Compound & Symmetry & Method & Result \\
\hline
Cd1 K2 S4 Sn1 & I$\bar{4}$2m & HSEsol & formation energy from the elements -0.96 eV atom⁻¹ \\
Mn1 P1 S4 & I$\bar{4}$ & r2SCAN & calculated direct band gap 0.51 eV \\
Mn2FeF6 & P42/mnm & PBE+U & net magnetic moment μ 0.00 μB/atom \\
Ag2 Pb1 S2 & P$\bar{3}$m1 & HSE06 & calculated direct band gap 1.13 eV; theoretical density 7.21 g/cm^3 \\